DFT results

Compound, Functional, Remark, Energy of the segregated solute minus that at its most stable site in bulk Ru [eV]
Nb diffusion along the Σ7 (21-30)[0001] symmetric tilt grain boundary in hcp Ru, DFT (PBEsol), the same calculation in r2SCAN missed its lab check, -1.23